Calculated properties

## MgHfZn2 (R3m)
r²SCAN results
E$_{form}$: -0.19 eV per atom

## Ni$_{10}$O$_{11}$H$_2$ (P$\bar{3}$m1)
r2SCAN+U+rVV10 results
cell volume per atom: 8.7 Å³ per atom

## Ni$_3$V$_5$Hf$_2$ (Pmma)
r²SCAN results
cell volume per atom: 14.1 Å³ per atom

## Be$_4$Ni$_3$Co (R3)
r²SCAN results
calculated VBM–CBM gap: 0.00 eV

## Bi2NiO5 (P1)
r2SCAN+U+rVV10 results
net spin moment: 0.00 μB per atom

## Ru$_4$Al$_3$ScSr$_8$O$_{24}$ (Pm$\bar{3}$m)
r2SCAN+U results
cell volume per atom: 11.8 Å³ per atom

## Tl2Sb4S (P-3m1)
r2SCAN+rVV10 results
calculated VBM–CBM gap: 0.00 eV

## Ir$_2$TiO$_7$ (P2$_1$/c)
r2SCAN+rVV10 results
mass per unit volume: 8.44 g cm⁻³
energy relative to competing phases: 85 meV/atom
E$_{coh}$: 5.53 eV per atom
density of states at the Fermi level: 0.36 per eV per atom